According to DFT (r2SCAN), Cd₂MgSe₂S in Cmc2₁, no. 36 (remark: signs depend on the cell's orientation) has a SHG coefficient d33 of 12.5 pm/V, a SHG coefficient d32 of -6.53 pm/V and a SHG coefficient d31 of -6.18 pm/V.

At the DFT (r2SCAN) level, BeZn₃Te₄ in I-42m, no. 121 (remark: signs depend on the cell's orientation) shows a SHG coefficient d14 of -36.2 pm/V.

According to DFT (r2SCAN), GaMg₂CuS₄ in I-42m, no. 121 (remark: signs depend on the cell's orientation) has a SHG coefficient d14 of 2.13 pm/V.

According to DFT (r2SCAN), InTe (indium monotelluride) in R3m, no. 160 (remark: signs depend on the cell's orientation) has a SHG coefficient d22 of 65.1 pm/V, a SHG coefficient d31 of -4.26 pm/V and a SHG coefficient d33 of -2.09 pm/V.

At the DFT (r2SCAN) level, Mo₂Ca₂SrBa₃O₁₂ in P-4m2, no. 115 (remark: signs depend on the cell's orientation) shows a SHG coefficient d31 of 0.26 pm/V.

At the DFT (r2SCAN) level, NH₄NaSO₄·2H₂O in P2₁2₁2₁, no. 19 (remark: signs depend on the cell's orientation) shows a SHG coefficient d14 of -0.14 pm/V.

At the DFT (r2SCAN) level, AlCdSbTe in R3m, no. 160 (remark: signs depend on the cell's orientation) shows a SHG coefficient d33 of 86.7 pm/V, a SHG coefficient d22 of -52.0 pm/V and a SHG coefficient d31 of -40.5 pm/V.

At the DFT (r2SCAN) level, half-Heusler NiDySb (remark: signs depend on the cell's orientation) shows a SHG coefficient d14 of -204 pm/V.

According to DFT (r2SCAN), Cu3PS4 in Pmn21 (remark: signs depend on the cell's orientation) has a SHG coefficient d33 of -27.1 pm/V, a SHG coefficient d32 of 13.2 pm/V and a SHG coefficient d31 of 1.56 pm/V.

According to DFT (r2SCAN), MgZnSe2 in Pmn21 (remark: signs depend on the cell's orientation) has a SHG coefficient d33 of -10.3 pm/V, a SHG coefficient d31 of 5.81 pm/V and a SHG coefficient d32 of 4.29 pm/V.

According to DFT (r2SCAN), TaAg₃Se₂S₂ in Cmm2, no. 35 (remark: signs depend on the cell's orientation) has a SHG coefficient d33 of -5.14 pm/V, a SHG coefficient d31 of 3.85 pm/V and a SHG coefficient d32 of -2.46 pm/V.

According to DFT (r2SCAN), half-Heusler SnPtTi (remark: signs depend on the cell's orientation) has a SHG coefficient d14 of 46.6 pm/V.

At the DFT (r2SCAN) level, Ti₃O₃N₂ in Cm, no. 8 (remark: signs depend on the cell's orientation) shows a SHG coefficient d13 of 13.5 pm/V, a SHG coefficient d32 of -11.9 pm/V, a SHG coefficient d12 of -10.5 pm/V, a SHG coefficient d33 of 2.91 pm/V, a SHG coefficient d31 of -1.41 pm/V and a SHG coefficient d11 of -1.30 pm/V.

At the DFT (r2SCAN) level, AlIn₃N₄ in Cm, no. 8 (remark: signs depend on the cell's orientation) shows a SHG coefficient d33 of 23.5 pm/V, a SHG coefficient d32 of 20.9 pm/V, a SHG coefficient d12 of 19.8 pm/V, a SHG coefficient d31 of -13.0 pm/V, a SHG coefficient d11 of 1.26 pm/V and a SHG coefficient d13 of 0.43 pm/V.

According to DFT (r2SCAN), Ga₂Ca₂GeO₇ in P2₁, no. 4 (remark: signs depend on the cell's orientation) has a SHG coefficient d22 of 0.50 pm/V, a SHG coefficient d23 of -0.38 pm/V, a SHG coefficient d14 of 0.20 pm/V and a SHG coefficient d16 of 0.18 pm/V.

According to DFT (r2SCAN), Pr4NS3Cl3 in P63mc (remark: signs depend on the cell's orientation) has a SHG coefficient d33 of 14.4 pm/V and a SHG coefficient d31 of -2.65 pm/V.

According to DFT (r2SCAN), LiNbO3-type magnesium metastannate (remark: signs depend on the cell's orientation) has a SHG coefficient d33 of -3.71 pm/V, a SHG coefficient d22 of 1.57 pm/V and a SHG coefficient d31 of -0.26 pm/V.

At the DFT (r2SCAN) level, Ba6Nb2O11 in P1 (remark: signs depend on the cell's orientation) shows a SHG coefficient d32 of -0.16 pm/V, a SHG coefficient d31 of 0.13 pm/V, a SHG coefficient d14 of -0.05 pm/V and a SHG coefficient d33 of -0.01 pm/V.

According to DFT (r2SCAN), Pb₃Zn₃WO₁₄P₂ in P321, no. 150 (remark: signs depend on the cell's orientation) has a SHG coefficient d11 of -3.08 pm/V.

According to DFT (r2SCAN), half-Heusler BiCoZr (remark: signs depend on the cell's orientation) has a SHG coefficient d14 of -49.1 pm/V.

According to DFT (r2SCAN), AgP₃Se₆ in C2, no. 5 (remark: signs depend on the cell's orientation) has a SHG coefficient d22 of 113 pm/V, a SHG coefficient d16 of 36.9 pm/V, a SHG coefficient d14 of 18.5 pm/V and a SHG coefficient d23 of -13.1 pm/V.

According to DFT (r2SCAN), α-zirconium tungstate (remark: signs depend on the cell's orientation) has a SHG coefficient d14 of -0.17 pm/V.

According to DFT (r2SCAN), NH₄NaPO₃F·H₂O in Pc, no. 7 (remark: signs depend on the cell's orientation) has a SHG coefficient d11 of 0.65 pm/V, a SHG coefficient d33 of -0.39 pm/V, a SHG coefficient d32 of 0.31 pm/V, a SHG coefficient d13 of 0.06 pm/V, a SHG coefficient d31 of 0.04 pm/V and a SHG coefficient d12 of -0.02 pm/V.

According to DFT (r2SCAN), RbGe₃NbO₉ in P-6c2, no. 188 (remark: signs depend on the cell's orientation) has a SHG coefficient d22 of 0.16 pm/V.

According to DFT (r2SCAN), Al₂Cs₂Si₃O₁₀ in Fdd2, no. 43 (remark: signs depend on the cell's orientation) has a SHG coefficient d31 of 0.17 pm/V, a SHG coefficient d32 of -0.14 pm/V and a SHG coefficient d33 of -0.08 pm/V.

According to DFT (r2SCAN), CaLa₂S₄ (calcium lanthanum sulfide) in I-42d, no. 122 (remark: signs depend on the cell's orientation) has a SHG coefficient d14 of 5.14 pm/V.

At the DFT (r2SCAN) level, SnAg₂SrS₄ in I222, no. 23 (remark: signs depend on the cell's orientation) shows a SHG coefficient d14 of 5.37 pm/V.

At the DFT (r2SCAN) level, CuYSeS in P3m1, no. 156 (remark: signs depend on the cell's orientation) shows a SHG coefficient d33 of -54.0 pm/V, a SHG coefficient d31 of 16.7 pm/V and a SHG coefficient d22 of -3.15 pm/V.

At the DFT (r2SCAN) level, TaInMg₂O₆ in R3, no. 146 (remark: signs depend on the cell's orientation) shows a SHG coefficient d33 of -5.02 pm/V, a SHG coefficient d22 of 1.47 pm/V, a SHG coefficient d11 of 0.71 pm/V and a SHG coefficient d31 of -0.47 pm/V.

According to DFT (r2SCAN), NbSrAsO₆ in P312, no. 149 (remark: signs depend on the cell's orientation) has a SHG coefficient d22 of 3.59 pm/V.

At the DFT (r2SCAN) level, Y2P4O13 in C2221 (remark: signs depend on the cell's orientation) shows a SHG coefficient d14 of -0.04 pm/V.

According to DFT (r2SCAN), MgTiRhGa in F-43m (remark: signs depend on the cell's orientation) has a SHG coefficient d14 of 28.6 pm/V.